Simulation summary

Task: estimate the r²SCAN on r²SCAN+rVV10 geometries result for the reaction Zn-O + H2O → Zn-OH + H-O of one molecule with one Zn-O bond in non-crystalline InGaZnO4 (at one 2.05 Å bond picked for a low transition state, with the attacked Zn bonded to 4 O, and the leaving O to 2 Ga and 2 Zn at angles of 99°, 113° and 126° to the bond) (remark: not checked against measurements; a learned potential made the glass; other bonds change too; the search is unsure in glasses with a metal).
Answer: energy of the molecule beside the bond before it reacts (relative to the free gas and the empty glass) -0.93 eV

Task: estimate the r2SCAN result for a Zn atom (bonded to 6 O; to 4 O without the defect; 2.42 Å from the defect) at interstitial H (charge +1; as a hydroxyl; nearest metals Zn at 2.4 Å, In at 2.5 Å, Ga at 2.6 Å, Ga at 2.9 Å and In at 2.9 Å) in amorphous multicomponent oxide with In, Ga and Zn cations in a mole ratio of 3:1:2 (remark: not checked against measurements; a learned potential made the glass; includes a lasting rearrangement of the glass; without the cell's charged background, about 0.2 eV higher per unit of positive charge; with the core hole its sign may differ).
Answer: initial-state Zn 1s binding-energy shift (relative to its element's mean in the defect-free film) -0.20 eV and initial-state Zn 1s binding-energy shift (relative to the same atom without the defect) -0.35 eV

Task: estimate the RPBE//rev-vdW-DF2 result for the reaction SiClI2* → SiI2* + Cl* on Ni-terminated δ-Ni2Si(100) (axes b < a < c) (remark: a bond is so stretched that an adsorbate may be little more than its pieces; the barrier may be far too high, as the path may not begin at the reactant's lowest pose).
Answer: activation barrier from the adsorbed reactant 0.51 eV

Q: What does transition-state theory on ωB97M-V//r²SCAN+rVV10 give for the reaction O-H* + MoO2Br2 → O-MoO2Br* + HBr on amorphous Al2O3 with 7.2 OH per nm² (1.11 nm² cell, gas at 10 Pa) (remark: r2SCAN+rVV10 missed its lab check on sticking probabilities; one patch of a glass that a learned potential made; other bonds change too; the slab has a lower form)?
A: The log10 of the reverse rate constant in s⁻¹ (250 °C) is 7.6 and the log10 of the reaction probability per collision (250 °C) is 0.0.

Q: What does ωB97M-V//ωB97X-D3(BJ) give for bond cleavage in gaseous ZnH(OH)⁻ yielding Zn(OH)⁻ and a neutral H atom (remark: not checked against measurements; the ion is at best metastable)?
A: The dissociation energy at 0 K is 1.74 eV.

Q: What does PBE0-D3(BJ) give for gaseous In(thd)3 (thd: 2,2,6,6-tetramethyl-3,5-heptanedionato)?
A: The dipole moment is 1.95 D, the HOMO energy is -6.59 eV, the computed HOMO-LUMO gap is 5.44 eV, the zero-point energy is 2224.1 kJ/mol, the standard entropy at 298 K is 1112 J/(mol K) and the harmonic wavenumber of the strongest infrared band is 1570 cm-1.

Q: What does r²SCAN+rVV10 give for CoCp2 adsorbed on amorphous HfO2 with 6.7 OH per nm² (coverage 0.84 per nm², intact) (remark: not checked against measurements; one small patch, and a learned potential made the glass)?
A: The adsorption energy (negative if bound) is -1.03 eV.

Task: estimate the r²SCAN+rVV10 result for the reaction Si-N + NH3 → Si-NH2 + H-N of one molecule with one Si-N bond in non-crystalline Hf2Si2O5N2 (at one 1.7 Å bond picked as typical, with the attacked Si bonded to 2 O and 2 N, and the leaving N to 3 Si at angles of 122° and 123° to the bond) (remark: barely checked against measurements; a learned potential made the glass; probably about 0.2 eV too low, to judge by coupled cluster on molecules; the search is unsure in glasses with a metal; the attacked bond doesn't fully break; a higher saddle may lie on the way).
Answer: transition-state energy (relative to the free gas and the empty glass) 2.03 eV